First-principles data

With LAK on r2SCAN geometries, we obtain for an H atom (neighbours Zn at 1.69 Å (which has 2 O), In at 1.84 Å (5 O); nearest O at 2.84 and 2.90 Å) at an O vacancy holding one H (charge -1; as H on metal; the missing O was bonded to 2 In and 1 Zn; nearest metals Zn at 1.8 Å, In at 2.3 Å, In at 2.3 Å, Ga at 3.2 Å and Ga at 3.7 Å) in low-density amorphous InGaZnO4 (4.75 g/cm³) (remark: such values missed their lab check, which had only other elements; a learned potential made the glass; metals trap two of the electrons, and in HSE06 such forms are almost never as stable as charge +1) a quadrupole coupling C_Q of ²H of 0.077 MHz and a field-gradient asymmetry η of 0.15.